When NdPt2H2 (space group P6/mmm) is calculated with DFT (r2SCAN), the ρ_calc is 12.95 g/cm³, the signed distance to the hull of all other phases (positive above) is 53 meV per atom and the DOS at E_F is 0.48 per eV per atom.
When Y₂Sn (space group P6₃/mmc) is calculated with DFT (r2SCAN), the ρ_calc is 5.92 g/cm³, the signed distance to the hull of all other phases (positive above) is 106 meV per atom, the crystal binding energy relative to isolated atoms is 4.50 eV per atom and the DOS at E_F is 0.56 per eV per atom.
We ran r2SCAN+rVV10 on FrPaO₃ (space group Pm-3m) and found that its ρ_calc is 9.50 g/cm³ and its signed distance to the hull of all other phases (positive above) is -128 meV per atom.
We ran DFT (PBE) on Cs₂Ba₈Pt₃Au₇ (space group Amm2) and found that its ρ_calc is 7.99 g/cm³, its signed distance to the hull of all other phases (positive above) is 29 meV per atom, its crystal binding energy relative to isolated atoms is 3.38 eV per atom and its DOS at E_F is 0.55 per eV per atom.
When Cu₁₁Sb₃ (space group Amm2) is calculated with DFT (r2SCAN), the ρ_calc is 9.04 g/cm³, the signed distance to the hull of all other phases (positive above) is 86 meV per atom, the crystal binding energy relative to isolated atoms is 3.52 eV per atom and the DOS at E_F is 0.21 per eV per atom.
As measured, LaNbO4 (C2/c) has a density of 5.906 g/cm³ (monoclinic, powder, X-ray density, XRD unit cell). When fergusonite LaNbO4 (space group C2/c) is calculated with DFT (r2SCAN), the ρ_calc is 5.85 g/cm³, the signed distance to the hull of all other phases (positive above) is -84 meV per atom and the crystal binding energy relative to isolated atoms is 7.05 eV per atom.
We ran DFT (r2SCAN) on Tb₂Ni₂PbSb (space group P-4m2) and found that its ρ_calc is 9.67 g/cm³, its signed distance to the hull of all other phases (positive above) is 9 meV per atom and its DOS at E_F is 0.78 per eV per atom.
We ran r2SCAN+rVV10 on YBi₂O₄I (space group P4/mmm) and found that its ρ_calc is 7.97 g/cm³, its signed distance to the hull of all other phases (positive above) is -68 meV per atom and its crystal binding energy relative to isolated atoms is 4.94 eV per atom.
We ran DFT (r2SCAN) on CaLaNi₄ (space group P6₃mc) and found that its ρ_calc is 7.27 g/cm³, its signed distance to the hull of all other phases (positive above) is 44 meV per atom, its crystal binding energy relative to isolated atoms is 4.27 eV per atom and its DOS at E_F is 1.01 per eV per atom.
Experimentally, TlCl (Pm-3m) has a density of 7.02 g/cm³ and a cohesive energy of 121.7 kcal/mol. When TlCl (space group Cmcm) is calculated with r2SCAN+rVV10, the ρ_calc is 6.78 g/cm³, the signed distance to the hull of all other phases (positive above) is 14 meV per atom and the crystal binding energy relative to isolated atoms is 3.03 eV per atom.
When Mo3Be (Pm-3n) is measured, the density is 8.425 g/cm³ (X-ray density). We ran DFT (r2SCAN) on Mo3Be (space group Pm-3n) and found that its ρ_calc is 8.79 g/cm³, its signed distance to the hull of all other phases (positive above) is 126 meV per atom, its crystal binding energy relative to isolated atoms is 5.17 eV per atom and its DOS at E_F is 0.75 per eV per atom.
When YTaC₂ (space group Fd-3m) is calculated with DFT (r2SCAN), the ρ_calc is 9.27 g/cm³, the signed distance to the hull of all other phases (positive above) is 12 meV per atom, the crystal binding energy relative to isolated atoms is 7.45 eV per atom and the DOS at E_F is 0.14 per eV per atom.
When NdIrGe3H (space group Cm) is calculated with DFT (r2SCAN), the ρ_calc is 8.94 g/cm³ and the DOS at E_F is 0.221 per eV per atom.
When RbAu₄Sn₅ (space group I-4) is calculated with DFT (r2SCAN), the ρ_calc is 8.35 g/cm³, the signed distance to the hull of all other phases (positive above) is 87 meV per atom, the crystal binding energy relative to isolated atoms is 3.20 eV per atom and the DOS at E_F is 0.38 per eV per atom.
We ran DFT (PBE) on BaScGe (space group P4/nmm) and found that its ρ_calc is 4.71 g/cm³, its signed distance to the hull of all other phases (positive above) is 57 meV per atom, its crystal binding energy relative to isolated atoms is 3.84 eV per atom and its DOS at E_F is 0.94 per eV per atom.
We ran DFT (r2SCAN) on La2AlSi2 (space group Cmcm) and found that its ρ_calc is 4.92 g/cm³, its signed distance to the hull of all other phases (positive above) is 29 meV per atom and its DOS at E_F is 0.42 per eV per atom.
Measurements on HgAl2Te4 (I-4) find a density of 5.79 g/cm³ (chalcopyrite type, tetragonal). We ran r2SCAN+rVV10 on defect chalcopyrite HgAl₂Te₄ and found that its ρ_calc is 5.65 g/cm³, its signed distance to the hull of all other phases (positive above) is -28 meV per atom and its crystal binding energy relative to isolated atoms is 3.06 eV per atom.
In experiments on BiSI (Pnma), the density is 6.87 g/cm³ (298 K, X-ray). When BiSI (space group P3m1) is calculated with r2SCAN+rVV10, the ρ_calc is 6.23 g/cm³, the signed distance to the hull of all other phases (positive above) is 43 meV per atom and the crystal binding energy relative to isolated atoms is 2.82 eV per atom.
We ran vdW-DF3-opt2 on La₂GeI₂ (space group R-3m) and found that its ρ_calc is 5.47 g/cm³ and its signed distance to the hull of all other phases (positive above) is -8 meV per atom.
When Pb₃TiO₆ (space group R3) is calculated with DFT (r2SCAN), the ρ_calc is 9.22 g/cm³, the signed distance to the hull of all other phases (positive above) is 57 meV per atom and the crystal binding energy relative to isolated atoms is 4.79 eV per atom.
We ran DFT (r2SCAN) on RaRh₂Ge₂ (space group I4/mmm) and found that its ρ_calc is 8.52 g/cm³, its signed distance to the hull of all other phases (positive above) is -118 meV per atom, its crystal binding energy relative to isolated atoms is 4.77 eV per atom and its DOS at E_F is 0.25 per eV per atom.
We ran DFT (r2SCAN) on Dy5Pd2Pb (space group I4/mcm) and found that its ρ_calc is 9.96 g/cm³, its signed distance to the hull of all other phases (positive above) is 21 meV per atom and its DOS at E_F is 0.91 per eV per atom.
When Ac₃Mg₃Ni₂Ag (space group P-62m) is calculated with DFT (r2SCAN), the ρ_calc is 7.11 g/cm³, the crystal binding energy relative to isolated atoms is 3.30 eV per atom and the DOS at E_F is 0.646 per eV per atom.
We ran DFT (r2SCAN) on LaRuSi (space group P4/nmm) and found that its ρ_calc is 6.87 g/cm³, its signed distance to the hull of all other phases (positive above) is -32 meV per atom, its crystal binding energy relative to isolated atoms is 5.81 eV per atom and its DOS at E_F is 0.72 per eV per atom.
When CsPd3Bi2 (space group P6/mmm) is calculated with r2SCAN+rVV10, the ρ_calc is 9.27 g/cm³, the signed distance to the hull of all other phases (positive above) is 150 meV per atom, the crystal binding energy relative to isolated atoms is 3.42 eV per atom and the DOS at E_F is 0.42 per eV per atom.
When CsTh₃As₄ (space group R-3m) is calculated with DFT (PBE), the ρ_calc is 7.43 g/cm³, the signed distance to the hull of all other phases (positive above) is 20 meV per atom, the crystal binding energy relative to isolated atoms is 5.09 eV per atom and the DOS at E_F is 0.32 per eV per atom.
We ran DFT (r2SCAN) on MgPtIn (space group F-43m) and found that its ρ_calc is 8.81 g/cm³, its signed distance to the hull of all other phases (positive above) is 2 meV per atom, its crystal binding energy relative to isolated atoms is 3.94 eV per atom and its DOS at E_F is 0.42 per eV per atom.
Experimentally, CsSnCl3 (monoclinic, P21/c) has a density of 3.46 g/cm³ (single crystal, X-ray density). When CsSnCl₃ (space group Pnma) is calculated with r2SCAN+rVV10, the ρ_calc is 3.81 g/cm³ and the crystal binding energy relative to isolated atoms is 3.35 eV per atom.
We ran DFT (r2SCAN) on TcCoAl₄ (space group P4/mmm) and found that its ρ_calc is 5.41 g/cm³, its signed distance to the hull of all other phases (positive above) is 74 meV per atom, its crystal binding energy relative to isolated atoms is 4.66 eV per atom and its DOS at E_F is 0.75 per eV per atom.
We ran DFT (PBE) on Pa3O4N2Br (space group R-3m) and found that its ρ_calc is 9.35 g/cm³, its signed distance to the hull of all other phases (positive above) is -41 meV per atom and its crystal binding energy relative to isolated atoms is 7.31 eV per atom.
Experiment gives LuSF (hexagonal β, P63/mmc) a density of 6.73 g/cm³ (X-ray density). We ran DFT (r2SCAN) on LuSF (space group R-3m) and found that its ρ_calc is 6.82 g/cm³, its signed distance to the hull of all other phases (positive above) is 15 meV per atom and its crystal binding energy relative to isolated atoms is 5.95 eV per atom.
When ScFeSi (space group Pnma) is calculated with DFT (r2SCAN), the ρ_calc is 4.62 g/cm³, the signed distance to the hull of all other phases (positive above) is -5 meV per atom, the crystal binding energy relative to isolated atoms is 5.06 eV per atom and the DOS at E_F is 0.62 per eV per atom.